Simulation summary

formula, system, functional, remark, mean adatom–host bond distance for germanium [Å], average bond length between Ge in the topmost layer and the host atoms [Å]
adsorbate-free Si(001)-(2×1) strained biaxially by +3.0% in the surface plane, "reaction Ge (adatom) + Si (top layer) → Ge (top layer) + Si (adatom) (incorporation of an adatom), 2.51 nm² simulation cell", r2SCAN+rVV10, includes a change in the dimers' buckling and spins, 2.48, 2.47